Computed values

Crystal	Case	Functional	Bond length from La to the ligand's O [Å]	Bond length from La to hydroxide [Å]	Shortest bond length from La to water [Å]	Longest bond length from La to water [Å]
[La(NO3)(OH)(H2O)6]⁺(aq)	distorted dodecahedral, singlet, ligand bound by 1 O; ligand, in any protonation state: nitrate	B3LYP-D4/C-PCM with no outer waters	2.665	2.393	2.628	2.790